Calculated properties

Zr8W [I4/mmm], +1% biaxial strain in the (001) plane, other dimensions held
functional: HSE12
density of states within about 0.2 eV of the Fermi level: 1.179 states/eV per atom

WNi7 [Fm-3m], +2.4% uniaxial strain along [111], other dimensions held
functional: DFT-HSE06
density of states within about 0.2 eV of the Fermi level: 0.303 states/eV per atom
spin polarisation near the Fermi level: -51.49 %

sodium titanium disulfide (NaTiS2) [P-3m1]
functional: revTPSS
density of states within about 0.2 eV of the Fermi level: 0.592 states/eV per atom
mean Fermi velocity: 3.207 10⁵ m/s

CeSi2 [I41/amd]
functional: PBEsol+SOC
density of states within about 0.2 eV of the Fermi level: 1.698 states/eV per atom